First-principles data

| formula | symmetry | functional | result |
|---|---|---|---|
| LiCaZn$_{2}$Ge$_{2}$ | P$\bar{3}$m1 | r2SCAN | formation energy -0.43 eV/atom |
| Zr5Si4 | P41212 | PBEsol | volume 18.1 Å³/atom |